Simulation summary

According to r2SCAN with HSE06 band edges, a N substitutional on P in alpha-FeP$_4$ (at (0.35, 0.11, 0.15) on a 4e lattice site) has a number of unpaired electrons in the +1 charge state of 1, a number of unpaired electrons in the 0 charge state of 0.00 and a number of unpaired electrons in the -1 charge state of 1.
At the r2SCAN with HSE06 band edges level, Ti on Ta's site in Ta2Pt3Se8 (space group Pbam) shows a number of unpaired electrons in the 0 charge state of 1 and a number of unpaired electrons in the -1 charge state of 0.00.
According to r2SCAN with HSE06 band edges, F on O's site in Li2TaNbO6 (space group R3) (site 9b at 0.05 0.34 0.78) (remark: further charges may be stable) has a number of unpaired electrons in the +1 charge state of 0.00 and a number of unpaired electrons in the 0 charge state of 1.
At the r2SCAN+rVV10 with HSE06 band edges level, Te vacancy in rock-salt SrTe (space group Fm-3m) (remark: further charges may be stable) shows a number of unpaired electrons in the +2 charge state of 0.00, a number of unpaired electrons in the +1 charge state of 1 and a number of unpaired electrons in the 0 charge state of 0.00.
At the r2SCAN with HSE06 band edges level, a missing O atom in Li$_3$SbO$_4$ (space group P2/c) (Wyckoff site 4g, x = 0.26, y = 0.14, z = 0.02) (remark: further charges may be stable) shows a number of unpaired electrons in the +2 charge state of 0.00, a number of unpaired electrons in the +1 charge state of 1 and a number of unpaired electrons in the 0 charge state of 0.00.
At the r2SCAN with HSE06 band edges level, a P substitutional on Si in Ge$_3$SiO$_8$ (space group P3$_2$21) (remark: further charges may be stable) shows a number of unpaired electrons in the +1 charge state of 0.00 and a number of unpaired electrons in the 0 charge state of 1.
At the r2SCAN with HSE06 band edges level, a Sc substitutional on Mg in cubic Mg$_3$As$_2$ (space group Ia$\bar{3}$) (remark: further charges may be stable) shows a number of unpaired electrons in the +1 charge state of 0.00 and a number of unpaired electrons in the 0 charge state of 1.
At the r2SCAN+rVV10 with HSE06 band edges level, Eu on Cd's site in Cd5TeS4 (space group I-4m2) (site 2a at 0 0 0) shows a number of unpaired electrons in the +1 charge state of 6 and a number of unpaired electrons in the 0 charge state of 7.
According to r2SCAN+rVV10 with HSE06 band edges, a missing Mo atom in bulk Janus 3R-MoSeS (remark: further charges may be stable) has a number of unpaired electrons in the 0 charge state of 2, a number of unpaired electrons in the -1 charge state of 1, a number of unpaired electrons in the -2 charge state of 0.00 and a number of unpaired electrons in the -3 charge state of 1.
According to r2SCAN with HSE06 band edges, Mo on Ga's site in zinc-blende GaAs (space group F-43m) has a number of unpaired electrons in the +1 charge state of 2 and a number of unpaired electrons in the -1 charge state of 0.00.
According to r2SCAN with HSE06 band edges, interstitial O in Ag$_2$CuAsO$_4$ (space group P1) (remark: further charges may be stable) has a number of unpaired electrons in the 0 charge state of 0.00 and a number of unpaired electrons in the -1 charge state of 1.
According to r2SCAN with HSE06 band edges, interstitial Ti in Mg$_2$Ti$_3$O$_8$ (space group P6$_3$mc) (remark: further charges may be stable) has a number of unpaired electrons in the +4 charge state of 0.00, a number of unpaired electrons in the +3 charge state of 1 and a number of unpaired electrons in the +2 charge state of 0.00.
According to r2SCAN with HSE06 band edges, a missing Mg atom in columbite-type MgV$_2$O$_6$ has a number of unpaired electrons in the +4 charge state of 0.00, a number of unpaired electrons in the +3 charge state of 1, a number of unpaired electrons in the +2 charge state of 2 and a number of unpaired electrons in the -2 charge state of 0.00.
At the r2SCAN with HSE06 band edges level, a H interstitial defect in RuPS (space group P2$_1$/c) shows a number of unpaired electrons in the +1 charge state of 0.00, a number of unpaired electrons in the 0 charge state of 1 and a number of unpaired electrons in the -1 charge state of 0.00.
According to r2SCAN+rVV10 with HSE06 band edges, a missing O atom in C$_{16}$H$_{12}$N$_2$O$_8$ (space group P$\bar{1}$) (Wyckoff site 2i, x = 0.31, y = 0.17, z = 0.72) (remark: Its formation energy is below zero at every Fermi level, so either the crystal takes up this defect in bulk, or a competing phase that would limit it isn't listed) has a number of unpaired electrons in the +1 charge state of 1 and a number of unpaired electrons in the 0 charge state of 0.00.
At the r2SCAN with HSE06 band edges level, a Nb substitutional on Hf in Sr$_6$CaHf(BO$_3$)$_6$ (space group R$\bar{3}$) (remark: further charges may be stable) shows a number of unpaired electrons in the +1 charge state of 0.00, a number of unpaired electrons in the 0 charge state of 1, a number of unpaired electrons in the -1 charge state of 2 and a number of unpaired electrons in the -2 charge state of 3.